DFT results

breaking of the In-O bond in a cluster model of In$_{2}$O$_{3}$, In(OH)$_{2}$(H$_{2}$O)-OIn(OH)$_{2}$(H$_{2}$O), on reaction with H$_{2}$PO$_{4}$⁻ in the aqueous phase, 3 further explicit waters, etchant at 1 mol/L, a path on which the metal first binds the new group | ωB97M-V/SMD//B3LYP-D4 (remark: this method missed its lab check; the change with temperature is unreliable; the metal has fewer neighbors than in many solids, so may react far more easily than its film; the metal may hold too few waters; ωB97M-V's barriers on metals are below measured ones; forms with a further bridge, which can be much lower, were left out) | largest free energy barrier at 80 °C measured from the reactants or any preceding minimum: 47.7 kJ mol⁻¹ | log10 of the reaction rate per bond in 1/s from the Eyring equation at 80 °C with 1 M etchant: 5.8 | largest free energy barrier at 160 °C measured from the reactants or any preceding minimum: 49.3 kJ mol⁻¹ | log10 of the reaction rate per bond in 1/s from the Eyring equation at 160 °C with 1 M etchant: 7.0
aqueous-phase reaction of HF with Si(SiH$_{3}$)$_{2}$(OH)-SiH$_{3}$ (Si cluster model) that breaks the Si-Si bond, 1 further explicit water, etchant at 1 mol/L, associative path | ωB97M-V/SMD//B3LYP-D4 (remark: this method missed its lab check; the change with temperature is unreliable; a lower path may exist) | largest free energy barrier at 80 °C measured from the reactants or any preceding minimum: 145.5 kJ mol⁻¹ | log10 of the reaction rate per bond in 1/s from the Eyring equation at 80 °C with 1 M etchant: -8.7
Si-N cleavage reaction in the SiN_x wet etch by aqueous H$_{3}$PO$_{4}$ (model cluster Si(NH$_{2}$)F$_{2}$-NHSiH$_{3}$), 3 further explicit waters, etchant at 1 mol/L, associative path | ωB97M-V/SMD//B3LYP-D4 (remark: this method missed its lab check; the change with temperature is unreliable; probably overstates the barrier, as another protonated group would leave first; ωB97M-V's Si-N barriers are far below those from measured etch rates) | largest free energy barrier at 80 °C measured from the reactants or any preceding minimum: 47.1 kJ mol⁻¹ | log10 of the reaction rate per bond in 1/s from the Eyring equation at 80 °C with 1 M etchant: 5.9 | largest free energy barrier at 160 °C measured from the reactants or any preceding minimum: 63.5 kJ mol⁻¹ | log10 of the reaction rate per bond in 1/s from the Eyring equation at 160 °C with 1 M etchant: 5.3
H$_{3}$O⁺-assisted cleavage of the Si–O bond by H$_{3}$PO$_{4}$ in water for the Si(OSiH$_{3}$)(OH)$_{2}$-OSiH$_{3}$ cluster model of SiO$_{2}$, 3 further explicit waters, etchant at 1 mol/L, its parts already together, associative path | ωB97M-V/SMD//B3LYP-D4 (remark: this method missed its lab check; the change with temperature is unreliable) | largest free energy barrier at 80 °C measured from the reactants or any preceding minimum: 78.3 kJ mol⁻¹ | log10 of the per-bond transition state theory rate in s⁻¹ at 80 °C with 1 M preformed etchant complex: 1.3 | largest free energy barrier at 160 °C measured from the reactants or any preceding minimum: 97.3 kJ mol⁻¹ | log10 of the per-bond transition state theory rate in s⁻¹ at 160 °C with 1 M preformed etchant complex: 1.2
aqueous cleavage of the In-O bond of [In(OH)3-OSi(OH)3]⁻ (a cluster model of a silicate of In) by HF with H3O⁺, 3 further explicit waters, etchant at 1 mol/L, its parts already together, a path on which the metal first binds the new group | ωB97M-V/SMD//B3LYP-D4 (remark: this method missed its lab check; the change with temperature is unreliable; the metal has fewer neighbors than in many solids, so may react far more easily than its film; the metal may hold too few waters; ωB97M-V's barriers on metals are below measured ones; forms with a further bridge, which can be much lower, were left out) | largest free energy barrier at 80 °C measured from the reactants or any preceding minimum: 37.2 kJ mol⁻¹ | log10 of the per-bond transition state theory rate in s⁻¹ at 80 °C with 1 M preformed etchant complex: 7.4
etch reaction in which HF in water breaks the Zn-O bond of Zn(OH)(H$_{2}$O)$_{2}$-OIn(OH)$_{2}$(H$_{2}$O) (a cluster mimicking IGZO, ITO or another oxide of In, Ga, Zn or Sn), 3 further explicit waters, etchant at 1 mol/L, a path on which the metal first binds the new group | ωB97M-V/SMD//B3LYP-D4 (remark: this method missed its lab check; the change with temperature is unreliable; the metal has fewer neighbors than in many solids, so may react far more easily than its film; the metal may hold too few waters; ωB97M-V's barriers on metals are below measured ones; forms with a further bridge, which can be much lower, were left out) | largest free energy barrier at 80 °C measured from the reactants or any preceding minimum: 36.6 kJ mol⁻¹ | log10 of the reaction rate per bond in 1/s from the Eyring equation at 80 °C with 1 M etchant: 7.5
hydrolytic Si–N scission mediated by aqueous H$_{3}$PO$_{4}$ in a Si(NH$_{2}$)$_{3}$-NHSiF$_{3}$ cluster representing silicon nitride, 3 further explicit waters, etchant at 1 mol/L, associative path | ωB97M-V/SMD//B3LYP-D4 (remark: this method missed its lab check; the change with temperature is unreliable; probably overstates the barrier, as another protonated group would leave first; ωB97M-V's Si-N barriers are far below those from measured etch rates) | ΔG‡(80 °C, largest rise from reactants or any earlier minimum, incl. off-path): 117.8 kJ mol⁻¹ | log10 of the reaction rate per bond in 1/s from the Eyring equation at 80 °C with 1 M etchant: -4.6 | ΔG‡(160 °C, largest rise from reactants or any earlier minimum, incl. off-path): 118.2 kJ mol⁻¹ | log10 of the reaction rate per bond in 1/s from the Eyring equation at 160 °C with 1 M etchant: -1.3
reaction of F⁻ with the GeH(GeH$_{3}$)$_{2}$–H cluster model of Ge that breaks the Ge–H bond in water, 6 further explicit waters, etchant at 1 mol/L, direct path with no adduct | ωB97M-V/SMD//B3LYP-D4 (remark: this method missed its lab check; the change with temperature is unreliable; ωB97M-V's barriers for Ge and SiGe are far above those from measured etch rates) | largest free energy barrier at 80 °C measured from the reactants or any preceding minimum: 169.7 kJ mol⁻¹ | log10 of the reaction rate per bond in 1/s from the Eyring equation at 80 °C with 1 M etchant: -12.2
H$_{3}$PO$_{4}$-assisted hydrolysis of the Si–H bond of the silicon cluster model Si(SiH$_{3}$)$_{3}$-H in aqueous solution, 3 further explicit waters, etchant at 1 mol/L, direct path with no adduct | ωB97M-V/SMD//B3LYP-D4 (remark: this method missed its lab check; the change with temperature is unreliable) | largest free energy barrier at 80 °C measured from the reactants or any preceding minimum: 159.7 kJ mol⁻¹ | log10 of the reaction rate per bond in 1/s from the Eyring equation at 80 °C with 1 M etchant: -10.8 | largest free energy barrier at 160 °C measured from the reactants or any preceding minimum: 176.2 kJ mol⁻¹ | log10 of the reaction rate per bond in 1/s from the Eyring equation at 160 °C with 1 M etchant: -8.3
the aqueous cleavage of the Si-H bond of SiH(GeH3)2-H (a cluster model of SiGe) by HF2⁻, 3 further explicit waters, etchant at 1 mol/L, associative path | ωB97M-V/SMD//B3LYP-D4 (remark: this method missed its lab check; the change with temperature is unreliable) | largest free energy barrier at 80 °C measured from the reactants or any preceding minimum: 89.1 kJ mol⁻¹ | log10 of the reaction rate per bond in 1/s from the Eyring equation at 80 °C with 1 M etchant: -0.3
acid attack by aqueous H$_{3}$O⁺ on the silicon nitride model cluster Si(NH$_{2}$)$_{2}$(OH)-NHSiH$_{3}$ with hydrolysis of its Si–N bond, 3 further explicit waters, etchant at 1 mol/L, associative path | ωB97M-V/SMD//B3LYP-D4 (remark: this method missed its lab check; the change with temperature is unreliable; probably overstates the barrier, as another protonated group would leave first; ωB97M-V's Si-N barriers are far below those from measured etch rates) | largest free energy barrier at 80 °C measured from the reactants or any preceding minimum: 62.3 kJ mol⁻¹ | log10 of the reaction rate per bond in 1/s from the Eyring equation at 80 °C with 1 M etchant: 3.7 | largest free energy barrier at 160 °C measured from the reactants or any preceding minimum: 64.9 kJ mol⁻¹ | log10 of the reaction rate per bond in 1/s from the Eyring equation at 160 °C with 1 M etchant: 5.1
F⁻ attack on Si(OH)$_{3}$-CH$_{2}$SiH$_{3}$ (a cluster representing SiC or SiCO) with Si–C cleavage in water, no further explicit waters, etchant at 1 mol/L, associative path | ωB97M-V/SMD//B3LYP-D4 (remark: this method missed its lab check; the change with temperature is unreliable; B3LYP-D4 and ωB97M-V disagree, so the saddle may be misplaced; with so few waters the separated reactants lie too high, so the etchant seems too reactive) | largest free energy barrier at 80 °C measured from the reactants or any preceding minimum: 86.2 kJ mol⁻¹ | log10 of the reaction rate per bond in 1/s from the Eyring equation at 80 °C with 1 M etchant: 0.1